DFT results

Calculations on Zn4Se3S (P-43m, #215) with r²SCAN+rVV10 yield a bulk modulus of 71 GPa.
Calculations on bismuth sulphide (Bi2S3) (P-3m1, #164) with r²SCAN+rVV10 yield a calculated band gap E_g of 1.0 eV. As measured, Bi2S3 (Pnma) has a band gap of 1.3 eV (direct).
Calculations on Hg8Mo3O13 (P2/c, #13) with r²SCAN+rVV10 yield a modulus of rigidity (G) of 20 GPa and an elastic modulus of 52 GPa.
Calculations on Li2Mn(CO3)F2 (Pbam, #55) with r²SCAN yield a formation enthalpy of -2.3 eV atom⁻¹.
Calculations on LaY3O6 (Ia-3) (temperature: 300) with Boltzmann equation in PET-MAD, on a structure that the potential relaxed and DFT didn't yield a relative coherence contribution to the lattice thermal conductivity at 300 K (BTE, machine-learned potential) of 9.46 %, a proportion of heat-carrying phonon scattering due to 4-phonon interactions at 300 K (Peierls-Boltzmann equation, machine-learning force field) of 2.5 %, a Λ_50 at 300 K (phonon BTE, MLIP) of 86.8 nm, a MLIP lattice thermal conductivity in the a direction at 300 K from the phonon BTE of 6.81 W/m·K, a b-axis lattice thermal conductivity at 300 K (machine-learned interatomic potential, phonon BTE) of 6.81 W/m·K and a lattice thermal conductivity along the c axis at 300 K (BTE, MLIP) of 6.81 W/m·K.
Calculations on Pr2Pt2O7 (Fd-3m) with r²SCAN+rVV10 yield a mean atomic volume of 13 Å³/atom.
Calculations on ZrNb12N (I4/mmm, #139) (spin-orbit: if heavy) with linear response in r²SCAN yield an electron-phonon coupling constant λ of 1.27.
With HSE06, we obtain for Tl2InAlTe4 (P4/nbm, #125) a calculated band gap E_g of 1.1 eV.
With r²SCAN, we obtain for the (0001) face of ZrTi4InGaC3 (R3m, #160) a specific surface energy of 1.8 J/m2.
Calculations on Cs2LuGaO4 (P1, #1) with r²SCANh yield a calculated lowest direct bandgap of 4.06 eV and a calculated density of 5.47 g cm⁻³.
Calculations on CaHfSb (P4/nmm, #129) with r²SCAN yield a calculated density of 7.21 g cm⁻³, an energy above the convex hull of competing phases of 75 meV/atom, a cohesive energy of the solid of 4.48 eV atom⁻¹ and a Fermi-level density of states of 0.29 per eV per atom.
With revTPSS, we obtain for NaAgSiS3 (Cc) a mean atomic volume of 23 Å³/atom.
With Boltzmann equation in PET-MAD, on a structure that the potential relaxed and DFT didn't, we obtain for CuAu-I ordered InGaAs2 (P-4m2, #115) (temperature: 300) a relative coherence contribution to the lattice thermal conductivity at 300 K (BTE, machine-learned potential) of 0.24 %, a proportion of heat-carrying phonon scattering due to 4-phonon interactions at 300 K (Peierls-Boltzmann equation, machine-learning force field) of 11.1 %, a Λ_50 at 300 K (phonon BTE, MLIP) of 193.5 nm, a MLIP lattice thermal conductivity in the a direction at 300 K from the phonon BTE of 20.18 W/m·K, a b-axis lattice thermal conductivity at 300 K (machine-learned interatomic potential, phonon BTE) of 20.18 W/m·K and a lattice thermal conductivity along the c axis at 300 K (BTE, MLIP) of 17.99 W/m·K. In the lab, In0.5Ga0.5As (alloy, F-43m) shows a thermal conductivity of 0.05 W/(cm K) (polycrystal, lattice part, minimum of the alloy series).
Calculations on the (10-11) face of Y3InN2 (P63/mmc, #194) with r²SCAN yield a specific surface energy of 1.2 J/m2.
Calculations on AgZn2GaSe4 (I-42m, #121) (carriers: electrons) with full matrix elements in PBEsol, on HSE06's bands yield an electron mobility calculated with full electron–phonon matrix elements of 1000 cm2/V·s.
Calculations on the (301) face of Zn3Be2S5 (P21, #4) with r²SCAN yield a specific surface energy of 0.5 J/m2.